First-principles data

| crystal | symmetry | method | net magnetic moment μ [μB per atom] |
|---|---|---|---|
| orthorhombic InAl2P3 (indium aluminum phosphide) | Cmc21 | r2SCAN+rVV10 | 0.0 |